Simulation summary

ordered Hf<sub>0.5</sub>Ti<sub>0.5</sub>C [No. 166]
functional: RPBE
electronic density of states near the Fermi level (within about 0.4 eV): 0.158 states/eV per atom

TiSe (titanium selenide) [No. 62], (001) surface, 9.3 Å slab
functional: DFT (PBE)
work function φ: 3.97 eV

AlVSe<sub>2</sub>S<sub>2</sub> [No. 6], ultrathin sheet, 2-layer-thick film
functional: PBE+D3(BJ)
mean nearest-neighbour (NN) spacing: 2.380 Å
thickness t measured between outermost atomic centres: 8.753 Å
average interlayer distance d: 5.831 Å

ordered Mg<sub>0.5</sub>Zn<sub>0.5</sub>O [No. 156], neutral missing O atom (VO) (site 2 of 6), 36-atom cell, μ<sub>i</sub> = μ<sub>i</sub>(pure element)
functional: BLYP
remark: doubtful: it includes the strain energy of another functional's geometry
formation enthalpy: 6.56 eV

Ti<sub>3</sub>CN<sub>2</sub> [No. 164], Se substitutional on N (SeN), 1 of 8 replaced
functional: DFT (PBE)
remark: doubtful: the average over energy may be far from the value at the Fermi level itself, and can even change the other way
electronic density of states near the Fermi level (within about 0.4 eV): 0.378 states/eV per atom

ordered In<sub>0.5</sub>Ga<sub>0.5</sub>S<sub>0.5</sub>Se<sub>0.5</sub> [No. 160], ultrathin sheet, 3-layer-thick film
functional: PBE+D3(BJ)
cleavage energy: 0.30 J m-2

milotaite (PdSbSe), (001) surface, 12.6 Å slab
functional: r²SCAN+rVV10
electronic density of states near the Fermi level (within about 0.2 eV): 0.298 states/eV per atom

ordered WS<sub>0.5</sub>Se<sub>1.5</sub> [No. 10], ultrathin sheet, 2-layer-thick film
functional: PET-OMat-S+D3(BJ) (machine-learned potential)
cleavage energy: 0.56 J m-2

In-Pb-Al compound In<sub>3</sub>PbAl<sub>8</sub> [No. 164]
functional: DFT (PBE)
electronic density of states near the Fermi level (within about 0.4 eV): 0.453 states/eV per atom

SnBiSbTe<sub>4</sub> [No. 160], I substitutional on Te (ITe) (next to 3 Bi and 3 Sn), 1 of 16 replaced
functional: rev-vdW-DF2
length of lattice vector a: 4.444 Å
cell parameter along the c axis: 41.48 Å
mean dopant–neighbour distance over the 6 closest atoms: 3.348 Å
per-atom volume change ΔV/V<sub>0</sub>: 1.290 %

Tl-In-Bi compound TlInBi<sub>2</sub> [No. 51]
functional: DFT (PBEsol)
B<sub>0</sub>: 46 GPa

ordered In<sub>0.25</sub>Ga<sub>0.75</sub>Se<sub>0.75</sub>S<sub>0.25</sub> [No. 156]
functional: PBE0@PBE
calculated largest E<sub>g</sub> near the Fermi energy: 2.123 eV
calculated electronic gap between occupied and empty levels: 2.123 eV

In<sub>2</sub>GaN<sub>3</sub> (indium gallium nitride) [No. 156], Cd substitutional on Ga (CdGa) (site 1 of 2), 1 of 6 replaced
functional: DFT-LDA
remark: doubtful
total magnetization of the cell: 0.400 Bohr magnetons
maximum spin magnetic moment on a single atom: 0.041 Bohr magnetons

Cr-Co compound CrCo, (110)-oriented film, ~9 Å slab cut parallel to {100} of the cubic parent structure, with Mn occupying the outermost Cr sites
functional: DFT (PBE)
remark: doubtful
electronic density of states near the Fermi level (within about 0.2 eV): 1.189 states/eV per atom
spin polarisation near the Fermi level: -18.21 %
maximum spin magnetic moment on a single atom: 2.932 Bohr magnetons

chalcostibite CuSbS<sub>2</sub>
functional: DFT (PBE)
calculated bandgap: 0.82 eV
expt.: band gap 1.5 eV (direct, p-type)

TiVO4 [Pc], neutral O interstitial, 36-atom cell, from the pure elements
functional: DFT-LDA
remark: doubtful: it includes the strain energy of another functional's geometry
formation enthalpy: 0.97 eV

zinc-blende BP [F-43m], (110) surface, 11.2 Å film
functional: r²SCAN+D3(BJ)
remark: doubtful: it includes the strain energy of another functional's geometry
surface energy per unit area: 2.35 J m-2

TaSn2S3Se3 [Cm], sheet, 2 layers
functional: r²SCAN+D3(BJ)+SOC
electronic density of states near the Fermi level (within about 0.2 eV): 0.195 states/eV per atom

Hf<sub>3</sub>Ru<sub>3</sub>As<sub>2</sub>P [No. 143], Si substitutional on As (SiAs) (next to 3 Hf and 6 Ru), 1 of 6 replaced
functional: DFT (PBE)
remark: doubtful: it includes the strain energy of another functional's geometry
substitutional energy: -0.89 eV

Si4C3Sn [Cm]
functional: DFT (PBE)
average volume per atom: 14.3 Å³ per atom

KCoMnAs<sub>2</sub> (potassium cobalt manganese arsenide) [No. 119], neutral missing Co atom (VCo), supercell of 25 atoms
functional: DFT (PBEsol)
remark: doubtful
electronic density of states near the Fermi level (within about 0.4 eV): 0.540 states/eV per atom
spin polarisation near the Fermi level: -20.73 %
total magnetization of the cell: 7.087 Bohr magnetons
maximum spin magnetic moment on a single atom: 2.074 Bohr magnetons

rhombohedral perovskite LaAlO<sub>3</sub> (11-20), 10.7 Å slab
functional: PW91
electron affinity: 2.46 eV

WSeTe [No. 186], ultrathin sheet, 2-layer-thick film
functional: DFT (PBE)
remark: doubtful
electron affinity: 4.40 eV

Ni-Fe compound NiFe [No. 69], neutral missing Ni atom (VNi) (next to 6 Fe and 6 Ni), supercell of 32 atoms
functional: DFT (PBEsol)
electronic density of states near the Fermi level (within about 0.4 eV): 1.014 states/eV per atom
spin polarisation near the Fermi level: -33.12 %
total magnetization of the cell: 49.86 Bohr magnetons
maximum spin magnetic moment on a single atom: 2.661 Bohr magnetons

HfSiO<sub>4</sub> [No. 4]
functional: r2SCAN meta-GGA
formation energy from the elements: -3.19 eV per atom
expt.: HfSiO4 (hafnon (zircon structure), I41/amd): formation enthalpy -2050.6 kJ/mol (298 K, drop solution calorimetry)

SmOCl [P4/nmm]
functional: r2SCAN meta-GGA
remark: doubtful
electronic density of states near the Fermi level (within about 0.4 eV): 0.845 states/eV per atom
spin polarisation near the Fermi level: 100 %

chalcopyrite ZnGeP<sub>2</sub> [No. 122]
functional: DFT (PBEsol)
remark: doubtful: it includes the strain energy of another functional's geometry
formation energy from the elements: -0.20 eV per atom
expt.: formation enthalpy -96.7 kJ/mol

BaFe<sub>2</sub>P<sub>2</sub> (barium iron phosphide) [No. 139], (101) surface, 3.6 Å slab
functional: DFT (PBEsol)
remark: doubtful
IP: 4.29 eV

Sb4SeTe5 [P-1], neutral Sb vacancy (next to 2 Se and 4 Te), 30-atom cell, from the pure elements
functional: PET-OMat-S+D3(BJ) (machine-learned potential)
formation enthalpy: 1.41 eV

ordered AlAs<sub>0.5</sub>P<sub>0.5</sub> [No. 115]
functional: DFT (PBE)
remark: doubtful
static dielectric constant: 11.0

MgCd2ZnSe4 [R3m], As substituting for Se (next to 3 Cd and 1 Mg), 6.25% As
functional: DFT (PBEsol)
remark: doubtful: the moment doesn't fit the electron count, so bands are partly filled on this k-mesh
total magnetization of the cell: 0.555 Bohr magnetons
maximum spin magnetic moment on a single atom: 0.138 Bohr magnetons

fcc Cu, neutral N interstitial (N<sub>i</sub>), 27-atom cell, μ<sub>i</sub> = μ<sub>i</sub>(pure element)
functional: DFT (PBEsol)
formation enthalpy: 1.89 eV